Q: What does r2SCAN give for Al (Fm-3m) (in shear on (111) along [1-10], other stresses relaxed)?
A: The length of the most stretched Al–Al bond at 0% shear strain is 2.820 Å, the length of the most stretched Al–Al bond at 1.4% shear strain is 2.836 Å, the length of the most stretched Al–Al bond at 3.5% shear strain is 2.863 Å, the length of the most stretched Al–Al bond at 7% shear strain is 2.912 Å, the length of the most stretched Al–Al bond at 10.5% shear strain is 2.970 Å and the length of the most stretched Al–Al bond at 14% shear strain is 3.036 Å.